SrBaAsCl (space group R3m) | PET-OMat-S (machine-learned potential) | elastic modulus C44 12.06 GPa | ν (Hill average) 0.270 | polycrystalline longitudinal elastic wave velocity vl 3.327 km s⁻¹ | polycrystalline transverse sound velocity 1.867 km s⁻¹ | Debye temperature from elastic constants 189.3 K
intermetallic CrMoIr8 (space group P4/m) | PET-OMat-S (machine-learned potential) | elastic modulus C44 245.0 GPa | ν (Hill average) 0.248 | polycrystalline longitudinal elastic wave velocity vl 5.441 km s⁻¹ | polycrystalline transverse sound velocity 3.149 km s⁻¹ | Debye temperature from elastic constants 428.5 K
intermetallic CsMg2Cd2Bi3 (space group P4mm) | PET-OMat-S (machine-learned potential) | elastic modulus C44 4.10 GPa | ν (Hill average) 0.329 | polycrystalline longitudinal elastic wave velocity vl 2.032 km s⁻¹ | polycrystalline transverse sound velocity 1.025 km s⁻¹ | Debye temperature from elastic constants 104.2 K
Sr2ZnSe2F2 (space group P-4m2) | SevenNet-l3i5 (machine-learned potential) | elastic modulus C44 27.59 GPa | ν (Hill average) 0.287 | polycrystalline longitudinal elastic wave velocity vl 4.256 km s⁻¹ | polycrystalline transverse sound velocity 2.326 km s⁻¹ | Debye temperature from elastic constants 278.2 K
intermetallic LiTiPdGa (space group F-43m) | SOGGA | elastic modulus C44 116.6 GPa | ν (Hill average) 0.271 | polycrystalline longitudinal elastic wave velocity vl 5.741 km s⁻¹ | polycrystalline transverse sound velocity 3.219 km s⁻¹ | Debye temperature from elastic constants 444.9 K
intermetallic CrPb4 (space group Im-3m) | PBEsol (remark: not the ground state) | elastic modulus C44 10.22 GPa | largest on-site spin moment 3.222 μB | ν (Hill average) 0.351 | polycrystalline longitudinal elastic wave velocity vl 2.572 km s⁻¹ | polycrystalline transverse sound velocity 1.233 km s⁻¹ | Debye temperature from elastic constants 135.3 K
Ba4CaBi2O2 (space group P4/mmm) | MACE-MPA-0 (machine-learned potential) | elastic modulus C44 15.94 GPa | largest normal-mode wavenumber at the simulation cell's Brillouin-zone center 372.2 cm⁻¹ | ΔE_mix vs. P4/mmm Ba5Bi2O2 and P4/mmm Ca5Bi2O2 -19.55 meV/atom | ν (Hill average) 0.297 | polycrystalline longitudinal elastic wave velocity vl 3.216 km s⁻¹ | polycrystalline transverse sound velocity 1.729 km s⁻¹
barium ruthenium iridium germanide (BaRuIrGe2) (space group I-4m2) | SevenNet-0 (machine-learned potential) | elastic modulus C44 22.90 GPa | ν (Hill average) 0.320 | polycrystalline longitudinal elastic wave velocity vl 3.239 km s⁻¹ | polycrystalline transverse sound velocity 1.665 km s⁻¹ | Debye temperature from elastic constants 198.9 K
cesium indium telluride (CsInTe) (space group P3m1) | SevenNet-0 (machine-learned potential) | elastic modulus C44 5.27 GPa | largest normal-mode wavenumber at the simulation cell's Brillouin-zone center 109.0 cm⁻¹ | ν (Hill average) 0.307 | polycrystalline longitudinal elastic wave velocity vl 1.775 km s⁻¹ | polycrystalline transverse sound velocity 0.936 km s⁻¹ | Debye temperature from elastic constants 85.80 K
intermetallic CaPbScIn (space group F-43m) | optB88-vdW | elastic modulus C44 21.91 GPa | ν (Hill average) 0.394
silver cobalt phosphide (AgCoP) (space group P4/nmm) | PET-OMat-S (machine-learned potential) | elastic modulus C44 24.71 GPa | ν (Hill average) 0.398 | polycrystalline longitudinal elastic wave velocity vl 4.361 km s⁻¹ | polycrystalline transverse sound velocity 1.794 km s⁻¹ | Debye temperature from elastic constants 250.2 K
calcium indium titanium oxide (CaIn2TiO6) (space group R3) | MACE-MPA-0+D3(BJ) (machine-learned potential) | elastic modulus C44 52.74 GPa | ν (Hill average) 0.330 | polycrystalline longitudinal elastic wave velocity vl 6.376 km s⁻¹ | polycrystalline transverse sound velocity 3.209 km s⁻¹ | Debye temperature from elastic constants 460.1 K
CoPtNiAl3 (space group P4mm) | MACE-MPA-0 (machine-learned potential) | elastic modulus C44 101.1 GPa | ν (Hill average) 0.353 | polycrystalline longitudinal elastic wave velocity vl 5.604 km s⁻¹ | polycrystalline transverse sound velocity 2.673 km s⁻¹ | Debye temperature from elastic constants 383.6 K
magnesium cadmium phosphide (Mg2CdP2) (space group P3m1) | PET-OMAD-S (machine-learned potential) | elastic modulus C44 25.94 GPa | ν (Hill average) 0.326 | polycrystalline longitudinal elastic wave velocity vl 5.061 km s⁻¹ | polycrystalline transverse sound velocity 2.574 km s⁻¹ | Debye temperature from elastic constants 318.7 K
intermetallic HfPd2In (space group Fm-3m) | HSE06 | elastic modulus C44 72.15 GPa | ν (Hill average) 0.370
Zn5Se3Te2 (space group R3m) | PET-OMAD-S (machine-learned potential) | elastic modulus C44 20.89 GPa | ν (Hill average) 0.310 | polycrystalline longitudinal elastic wave velocity vl 3.997 km s⁻¹ | polycrystalline transverse sound velocity 2.096 km s⁻¹ | Debye temperature from elastic constants 240.0 K
InAl4PSb4 (space group I-4) | PET-MAD-S 1.6 (machine-learned potential) | elastic modulus C44 38.06 GPa | ν (Hill average) 0.271 | HV (empirical estimate) 4.409 GPa | polycrystalline longitudinal elastic wave velocity vl 4.622 km s⁻¹ | polycrystalline transverse sound velocity 2.591 km s⁻¹ | Debye temperature from elastic constants 281.8 K
cesium potassium indium chloride (CsK2InCl6) (space group R-3) | PBEsol | elastic modulus C44 6.11 GPa | largest normal-mode wavenumber at the simulation cell's Brillouin-zone center 264.3 cm⁻¹ | ΔE_mix vs. R-3 K3InCl6 and R-3 Cs3InCl6 10.93 meV/atom | ν (Hill average) 0.334 | polycrystalline longitudinal elastic wave velocity vl 2.998 km s⁻¹ | polycrystalline transverse sound velocity 1.498 km s⁻¹
tungsten ruthenium nitride (W3RuN4) (space group P3m1) | PET-OMat-S (machine-learned potential) | elastic modulus C44 46.45 GPa | ν (Hill average) 0.380 | polycrystalline longitudinal elastic wave velocity vl 5.337 km s⁻¹ | polycrystalline transverse sound velocity 2.345 km s⁻¹ | Debye temperature from elastic constants 346.5 K
MgHfPd2 (space group Fm-3m) | r2SCAN | elastic modulus C44 57.80 GPa | ν (Hill average) 0.358 | polycrystalline longitudinal elastic wave velocity vl 4.443 km s⁻¹ | polycrystalline transverse sound velocity 2.090 km s⁻¹ | Debye temperature from elastic constants 272.8 K
LiSr2AsO (space group P4/mmm) | SevenNet-0+D3(BJ) (machine-learned potential) | elastic modulus C44 30.37 GPa | ν (Hill average) 0.265 | polycrystalline longitudinal elastic wave velocity vl 4.778 km s⁻¹ | polycrystalline transverse sound velocity 2.703 km s⁻¹ | Debye temperature from elastic constants 325.4 K
intermetallic NbW4Mo (space group P3m1) | PBEsol | elastic modulus C44 146.7 GPa | unscreened plasma energy averaged over polarisation directions 7.557 eV | free-carrier plasma energy in the ab plane 7.584 eV | c-axis Drude plasma frequency 7.501 eV | bulk resistivity × MFP, directional mean 8.188 10⁻¹⁶ Ω m² | in-plane ρ0 × λ (⊥ c) 8.206 10⁻¹⁶ Ω m²
Mg3Pb4S7 (space group R-3m) | PET-MAD-S 1.6 (machine-learned potential) | elastic modulus C44 46.09 GPa | ν (Hill average) 0.266 | polycrystalline longitudinal elastic wave velocity vl 4.338 km s⁻¹ | polycrystalline transverse sound velocity 2.449 km s⁻¹ | Debye temperature from elastic constants 286.5 K
intermetallic TiCo2Ni (space group P4/mmm) | MACE-MPA-0 (machine-learned potential) | elastic modulus C44 154.4 GPa | ν (Hill average) 0.273 | polycrystalline longitudinal elastic wave velocity vl 6.812 km s⁻¹ | polycrystalline transverse sound velocity 3.806 km s⁻¹ | Debye temperature from elastic constants 554.7 K